Calculated properties

Formula	Symmetry	Theory	Unsigned quadrupole coupling constant (QCC) of Ga [MHz]	Highest Ga NQR frequency [MHz]
Sr2Zn7Ga	P-4m2	r2SCAN meta-GGA	14.9	7.43